## the gas-phase dissociative ionization e⁻ + PO(OH)2 → PO(OH)⁺ + OH + 2 e⁻
ωB97M-V//ωB97X-D3(BJ) results
remark: not checked against measurements
thermodynamic threshold (T = 0 K): 13.22 eV

## gas-phase dissociative ionization e⁻ + Ir(C5Me5)(C2H4) → Ir(C2H4) + C5Me5⁺ + 2 e⁻
PBE0-D3(BJ)//ωB97X-D3(BJ) results
remark: not checked against measurements
thermodynamic threshold (T = 0 K): 10.74 eV

## reaction WCl2(g) + e⁻ → WCl⁺(g) + Cl⁻(g) + e⁻
B2GP-PLYP-D3(BJ)//ωB97X-D3(BJ) results
remark: not checked against measurements; a ground state's spin is unsure
thermodynamic threshold (T = 0 K): 8.93 eV

## gas-phase dissociative ionization e⁻ + HfCp2(OH) → HfCp2 + OH⁺ + 2 e⁻
PBE0-D3(BJ)//ωB97X-D3(BJ) results
remark: not checked against measurements; a ground state's spin is unsure
thermodynamic threshold (T = 0 K): 18.29 eV